Computed values

At the r2SCAN+rVV10 level, an I atom (bonded to C, and to 3 Mo of the surface) of intact adsorbed EtI on bare Mo(110) surface (surface concentration Γ = 0.89 nm⁻²) (remark: at best metastable, as a reacted form is lower) shows a length of the I–C bond of 2.32 Å, a shortest I–Mo_surf bond distance of 2.80 Å, a longest I–Mo bond length to the surface of 3.29 Å and a vertical distance above the highest heavy atom of the adsorbate-free surface of 2.4 Å.

According to r2SCAN+rVV10, an I atom (bonded to C, and to 2 Cu of the surface) of intact adsorbed EtI on bare Cu(111) surface (surface concentration Γ = 1.14 nm⁻²) has a length of the I–C bond of 2.23 Å, a shortest I–Cu_surf bond distance of 2.71 Å, a longest I–Cu bond length to the surface of 2.76 Å and a vertical distance above the highest heavy atom of the adsorbate-free surface of 2.4 Å.

At the r2SCAN+rVV10 level, an I atom (bonded to C, and to 3 Ru of the surface) of intact adsorbed EtI on bare Ru(0001) surface (surface concentration Γ = 0.99 nm⁻²) (remark: at best metastable, as a reacted form is lower) shows a length of the I–C bond of 2.26 Å, a shortest I–Ru_surf bond distance of 2.68 Å, a longest I–Ru bond length to the surface of 3.24 Å and a vertical distance above the highest heavy atom of the adsorbate-free surface of 2.3 Å.